Simulation summary

DFT-r2SCAN run on Sr₂Rh₄SnSb₃ [P4̄m2] finished: average Sr Bader charge = 1.41 e, average Rh Bader charge = -0.80 e, average Sn Bader charge = 0.35 e, average Sb Bader charge = 0.01 e
DFT-HSE06 run on Ag2CuP2O7 [C2/c] finished: largest sphere-integrated Cu moment magnitude = 0.77 Bohr magnetons
DFT-r2SCAN run on TaPtSi [Pnma] finished: average Ta Bader charge = 1.28 e, average Pt Bader charge = -1.64 e, average Si Bader charge = 0.35 e
r2SCAN+rVV10 run on Sr₆RhPt [Amm2] finished: mean Bader basin volume V_Bader of Sr = 32.1 Å^3, mean Bader basin volume V_Bader of Rh = 52.5 Å^3, mean Bader basin volume V_Bader of Pt = 50.8 Å^3
r2SCAN with spin–orbit coupling run on dilead oxycarbonate [P2₁2₁2₁] finished: valence-band spin splitting = 0.00 meV, conduction-band spin splitting Δ_c = 120 meV, k-linear conduction-band spin-splitting coefficient = 1.0 eV Å
DFT-HSE06 run on (C₄H₆O₂N₂)(C₄H₄O₄) [P1̄] finished: calculated E_g = 3.96 eV
DFT-r2SCAN run on SrGa₅ [I4/mmm] finished: real part of the dielectric constant at a wavelength of 633 nm = -1.5, imaginary dielectric function ε_2(633 nm) = 26
DFT-r2SCAN run on Pd₈Si₂As [C2/m] finished: plasma frequency ω_p = 4.72 eV, rms Fermi velocity ⟨v_F²⟩^(1/2) = 6.10 ×10⁵ m/s, resistivity–mean free path product (ρλ) = 14.3 ×10⁻¹⁶ Ω m², ω_p,min = 3.72 eV, plasma frequency along the direction where it is highest = 5.40 eV, product of resistivity and electron mean free path along the most favourable axis = 12.1 ×10⁻¹⁶ Ω m²